DFT results

At the r2SCAN meta-GGA level, a (101) slab of La2SiSb (Cmcm) shows a work function of 3.26 eV.
According to r2SCAN meta-GGA, Pt9Rh3Y4 (I4/mmm) has a formation energy of -0.93 eV/atom.
At the DFT (PBEsol) level, Hf2ScSrN4 (R-3m) shows a shear modulus of 150 GPa and a Young's modulus of 360 GPa.
At the HSE06 hybrid DFT level, AlBiO3 (Pmc2_1) shows a calculated least direct gap of 4.02 eV.
According to r2SCAN meta-GGA, a (20-21) slab of MAX-phase GaMo2C has a surface energy of 1.86 J/m2.
At the r2SCAN meta-GGA level, ordered Sr0.5Ca0.5PbO3 (R3) shows a volume of 15.1 Å³/atom.
According to HSE06 hybrid DFT, W3TeS5 (Cmc2_1) has a calculated least direct gap of 2.08 eV.
According to r²SCAN+rVV10, Ag2Li7As3 (P6_3/m) has a net magnetic moment of 0.00 μB/atom.
At the HSE06 hybrid DFT level, Ru7Th8FeTe8 (F-43m) shows a calculated band gap of 0.40 eV.
At the r2SCAN meta-GGA level, the V(O) (q = 0) defect in TiCaO3 (R-3) (O-rich chemical potentials) shows a formation energy of 6.18 eV.
According to r2SCAN meta-GGA, V2B5 (P6/mmm) has a density of 4.83 g/cm³, an energy above competing phases of 52 meV/atom, a cohesive energy of 6.34 eV/atom and a states at Fermi level of 0.37 per eV per atom.
At the r2SCAN meta-GGA level, PbZn2O4 (Cmmm) (element: O) shows an energy of a vacancy of O in a face of 2.15 eV.
At the r2SCAN meta-GGA level, a (001) slab of ordered MgTe0.2Se0.8 (I4/mmm) shows a surface energy of 0.25 J/m2.
At the r2SCAN meta-GGA level, a (10-1) slab of TiPb2OF6 (P1) shows a surface energy of 0.27 J/m2.
According to r2SCAN meta-GGA, Na2NiN (P-3m1) has a formation energy of -0.16 eV/atom.
At the RPA, on RPBE's structures level, a (101) slab of AlZn5Ti2 (I4/mmm) (sites: 2) shows an adsorption energy of CO in the RPA of -1.17 eV.
According to r2SCAN meta-GGA, MoTa6N7 (P-62m) has a net magnetic moment of 0.00 μB/atom.
At the r2SCAN meta-GGA level, a (120) slab of TiBi2O5 (P1) (remark: perhaps lowered by a distortion) shows a surface energy of 0.96 J/m2.
At the r2SCAN meta-GGA level, a (001) slab of InNi2Nd2 (I4_1/amd) (remark: on the Nd side of (001), next to Nd and Ni) shows a barrier to splitting adsorbed N2 in r2SCAN of 1.46 eV, a barrier to splitting gaseous N2 in r2SCAN of 0.07 eV, an energy of N2's fragments side by side in r2SCAN of -2.43 eV and a transition-state energy for splitting N2 in r2SCAN of 0.07 eV.
At the r²SCAN+rVV10 level, Pd6Ge2Bi (P-62c) shows a net magnetic moment of 0.00 μB/atom.
According to r2SCAN meta-GGA, a (10-17) slab of TaHfMgN3 (R3m) has a surface energy of 1.82 J/m2.
According to r²SCAN+U, Bi3YO6 (P2/c) has a density of 7.81 g/cm³.
According to r2SCAN meta-GGA, Hf12CsB27 (P-3m1) has a surface energy of the lowest termination of the easiest face of 0.02 J/m² and a work function of the lowest termination of the easiest face of 1.31 eV.
At the r2SCAN meta-GGA level, the H(i) defect in Mo3MgB8 (C2/m) shows a binding energy of one added H atom of -1.83 eV, a volume that one added H atom takes up of 4.3 Å³ and a change of the cell's net moment with one H atom added of 0.11 μB.